{"compound": "diamond(100)-(2×1), with one H on each dimer atom, after replacing 4.0 H per nm² by Cl", "system": "1.01 nm² supercell", "method": "r2SCAN+rVV10", "remark": "this method missed its lab check on level shifts", "valence band edge of the top half of the slab, referenced to the vacuum level [eV]": -5.82, "conduction band edge of the slab's upper half on the absolute (vacuum) scale [eV]": -1.02}
{"compound": "Si(111) with a full top-site F termination (one F per top Si atom) after adsorbing 3.5 F per nm²", "system": "1.15 nm² supercell", "method": "HSE06//r2SCAN+rVV10", "remark": "a rebuilt layer, which a real surface needn't reach; r2SCAN+rVV10 missed its lab check on level shifts", "valence band edge of the top half of the slab, referenced to the vacuum level [eV]": -6.95, "conduction band edge of the slab's upper half on the absolute (vacuum) scale [eV]": -5.21}
{"compound": "Ge(100)-(2×1), with one Cl on each dimer atom, after adsorbing 12.5 O per nm²", "system": "1.28 nm² cell", "method": "HSE06//r2SCAN+rVV10", "remark": "a rebuilt layer, which a real surface needn't reach; r2SCAN+rVV10 missed its lab check on level shifts", "valence band edge of the top half of the slab, referenced to the vacuum level [eV]": -6.41, "conduction band edge of the slab's upper half on the absolute (vacuum) scale [eV]": -4.62}